Computed values

copper cadmium gallium selenide (CuCd2GaSe4) [I-42m, tetragonal] was studied in HSE06+D3, where its ΔHf equals -0.6 eV per atom.

YGeTe3 [P2_1/m, monoclinic] was studied in r2SCAN+rVV10, where its ΔHf equals -0.8 eV per atom.

Within r2SCAN, the Ta-Au compound Ta8Au [I4/mmm, tetragonal] is found to have a ΔHf of -0.1 eV per atom.

Within r2SCAN, the Zr-Ir compound ZrIr7 [Fm-3m, cubic] is found to have a ΔHf of -0.4 eV per atom.